First-principles data

## amorphous In-Ga-Zn oxide (In:Ga:Zn = 1:2:1), O atom (bonded to 2 In and 1 Ga; 3.22 Å from the defect) at an O vacancy holding one H (charge -1; as H on metal; the missing O was bonded to 1 In and 2 Ga; nearest metals In at 1.6 Å, Ga at 1.7 Å, Ga at 2.0 Å, Zn at 3.4 Å and In at 3.8 Å)
HSE06 on r²SCAN geometries results
remark: such values missed their lab check; a learned potential made the glass; metals trap two of the electrons, and in HSE06 such forms are almost never as stable as charge +1; the sign means little, as η is near 1
¹⁷O C_Q: 4.75 MHz

## amorphous-phase In₂O₃, O atom (bonded to 4 In at 2.15 to 2.33 Å), defect-free, melt-quenched sample 4
HSE06 on r²SCAN geometries results
remark: such values missed their lab check; a learned potential made the glass
¹⁷O C_Q: 3.58 MHz

## amorphous indium gallium oxide with an atomic In:Ga ratio of 1:5, O atom (bonded to 1 In and 2 Ga at 1.85 to 2.11 Å) (the higher in coupling of 2 such), defect-free, melt-quenched sample 2
r²SCAN with semicore states results
remark: such values missed their lab check; a learned potential made the glass
¹⁷O C_Q: 5.18 MHz

## amorphous In-Ga-Zn-O (In:Ga:Zn = 1:1:2), O atom (bonded to 2 In, 1 Ga and 1 Zn; 3.05 Å from the defect) at an O vacancy holding two H (charge +2; as one H on metal and a hydroxyl; the missing O was bonded to 1 In, 1 Ga and 2 Zn; nearest metals In at 2.0 Å, Zn at 2.2 Å, Zn at 2.4 Å, Ga at 2.6 Å and Zn at 3.5 Å)
HSE06 on r²SCAN geometries results
remark: such values missed their lab check; a learned potential made the glass; includes a lasting rearrangement of the glass
¹⁷O C_Q: -4.02 MHz

## amorphous In-Ga-Zn oxide (In:Ga:Zn = 4:2:3), O atom (bonded to 3 In and 1 Zn; 3.90 Å from the defect) at an O vacancy (charge 0; the missing O was bonded to 2 In and 1 Ga; nearest metals Ga at 1.6 Å, In at 1.8 Å, In at 1.9 Å, In at 3.1 Å and Ga at 3.3 Å)
r2SCAN results
remark: such values missed their lab check; a learned potential made the glass
¹⁷O C_Q: 2.52 MHz
electric-field-gradient (EFG) asymmetry η: 0.80

## amorphous In-Ga-Zn-O (In:Ga:Zn = 5:1:3), O atom (bonded to 2 In and 2 Zn; 3.36 Å from the defect) at an O vacancy (charge +2; the missing O was bonded to 2 In and 2 Zn; nearest metals Zn at 2.3 Å, In at 2.6 Å, Zn at 2.8 Å, In at 2.8 Å and Ga at 3.1 Å)
HSE06 on r²SCAN geometries results
remark: such values missed their lab check; a learned potential made the glass; includes a lasting rearrangement of the glass
¹⁷O C_Q: 2.70 MHz

## amorphous InGaZnO4 of low density (5.53 g/cm³), O atom (bonded to 2 In and 1 Ga at 1.83 to 2.13 Å) (the higher in coupling of 2 such), defect-free, quenched sample 6
r2SCAN results
remark: such values missed their lab check; a learned potential made the glass
¹⁷O C_Q: 5.01 MHz
electric-field-gradient (EFG) asymmetry η: 0.24

## amorphous In-Ga-Zn oxide (In:Ga:Zn = 1:4:1), O atom (bonded to 3 Ga; 3.72 Å from the defect) at an O vacancy holding one H (charge -1; as H on metal; the missing O was bonded to 1 In and 2 Ga; nearest metals Ga at 1.7 Å, In at 1.8 Å, Ga at 2.3 Å, Ga at 3.2 Å and Ga at 3.3 Å)
r2SCAN results
remark: such values missed their lab check; a learned potential made the glass; metals trap two of the electrons, and in HSE06 such forms are almost never as stable as charge +1
¹⁷O C_Q: 6.52 MHz
electric-field-gradient (EFG) asymmetry η: 0.22

## amorphous In-Ga-Zn oxide (In:Ga:Zn = 10:1:1), O atom (bonded to 2 In and 1 Ga at 1.83 to 2.15 Å), defect-free, quenched sample 2
r²SCAN with semicore states results
remark: such values missed their lab check; a learned potential made the glass
¹⁷O C_Q: 5.51 MHz

## amorphous In-Ga-Zn-O (In:Ga:Zn = 2:2:1), O atom (bonded to 1 In and 2 Ga; to 2 In and 2 Ga without the defect; 3.44 Å from the defect) at interstitial H (charge -1; as a hydroxyl; nearest metals Ga at 2.3 Å, In at 2.7 Å, Ga at 2.9 Å, In at 2.9 Å and Ga at 2.9 Å)
HSE06 on r²SCAN geometries results
remark: such values missed their lab check; a learned potential made the glass; metals trap two of the electrons, and in HSE06 such forms are almost never as stable as charge +1
¹⁷O C_Q: -3.83 MHz

## amorphous In-Ga-Zn oxide (In:Ga:Zn = 2:1:1), O atom (bonded to 2 In, 1 Ga and 1 Zn; 3.40 Å from the defect) at interstitial H (charge +1; as a hydroxyl; nearest metals In at 2.6 Å, In at 2.7 Å, In at 2.7 Å, Zn at 2.8 Å and Ga at 3.2 Å)
HSE06 on r²SCAN geometries results
remark: such values missed their lab check; a learned potential made the glass
¹⁷O C_Q: 2.39 MHz

## amorphous gallium zinc oxide with an atomic Ga:Zn ratio of 1:5, O atom (bonded to 2 Ga and 1 Zn; 3.15 Å from the defect) at an O vacancy holding one H (charge -1; as H on metal; the missing O was bonded to 1 Ga and 3 Zn; nearest metals Zn at 1.4 Å, Zn at 1.9 Å, Zn at 2.0 Å, Ga at 2.3 Å and Zn at 3.3 Å)
LAK on r²SCAN geometries results
remark: such values missed their lab check; a learned potential made the glass; it may ionize in a larger cell; metals trap two of the electrons, and in HSE06 such forms are almost never as stable as charge +1
¹⁷O C_Q: 3.91 MHz

## amorphous indium gallium oxide with an atomic In:Ga ratio of 3:1, O atom (bonded to 3 In; to 4 In without the defect; 3.77 Å from the defect) at interstitial H (charge -1; as a hydroxyl; nearest metals In at 2.6 Å, In at 2.6 Å, In at 2.6 Å, In at 2.8 Å and In at 3.1 Å)
r2SCAN results
remark: such values missed their lab check; a learned potential made the glass; it may ionize in a larger cell; metals trap two of the electrons, and in HSE06 such forms are almost never as stable as charge +1; includes a lasting rearrangement of the glass
¹⁷O C_Q: 5.23 MHz
electric-field-gradient (EFG) asymmetry η: 0.36

## amorphous indium zinc oxide with an atomic In:Zn ratio of 1:5, O atom (bonded to 1 In and 3 Zn; 2.59 Å from the defect) at interstitial H (charge -1; as a hydroxyl; nearest metals Zn at 2.3 Å, Zn at 2.4 Å, Zn at 2.4 Å, Zn at 2.5 Å and In at 2.8 Å)
LAK on r²SCAN geometries results
remark: such values missed their lab check; a learned potential made the glass; it may ionize in a larger cell; metals trap two of the electrons, and in HSE06 such forms are almost never as stable as charge +1
¹⁷O C_Q: -1.79 MHz

## amorphous In-Ga-Zn oxide (In:Ga:Zn = 5:1:6), O atom (bonded to 4 In; to 3 In and 1 Zn without the defect; 3.39 Å from the defect) at an O vacancy holding one H (charge -1; as H on metal; the missing O was bonded to 2 In and 2 Zn; nearest metals In at 1.6 Å, In at 1.9 Å, In at 2.5 Å, Zn at 2.5 Å and Zn at 2.8 Å)
r2SCAN results
remark: such values missed their lab check; a learned potential made the glass; it may ionize in a larger cell; metals trap two of the electrons, and in HSE06 such forms are almost never as stable as charge +1; includes a lasting rearrangement of the glass
¹⁷O C_Q: -2.54 MHz
electric-field-gradient (EFG) asymmetry η: 0.10

## amorphous In-Ga-Zn-O (In:Ga:Zn = 2:1:2), O atom (bonded to 3 In and 1 Ga; 2.70 Å from the defect) at an O vacancy (charge +2; the missing O was bonded to 3 In and 1 Zn; nearest metals In at 2.1 Å, Zn at 2.1 Å, In at 2.3 Å, In at 2.7 Å and In at 3.3 Å)
r2SCAN results
remark: such values missed their lab check; a learned potential made the glass
¹⁷O C_Q: 2.57 MHz
electric-field-gradient (EFG) asymmetry η: 0.62